DFT results

Crystal  Space group  Case  Functional  Calculated band-gap energy [eV]
Si₅GeC₄  Imm2, No. 44  uniaxial ε_[100] = +2%, ε⊥ = 0  LAK  0.00
Mg₄Au₃Al  R3̄m, No. 166  -  PBEsol  0.00
TlHF2  P63/mmc  -  HSE06  4.89
CS₂  P4₂/mnm, No. 136  -  HSE06+D3  4.07